{"formula": "Ni7FeO8", "sg": "I4/mmm", "xc": "r2SCAN+U", "bulk modulus B [GPa]": 208}